Simulation summary

With LDA, we obtain for the (100) surface of SnSiO4 in P-421m (6.7 Å film) a VBM depth below vacuum of 7.80 eV.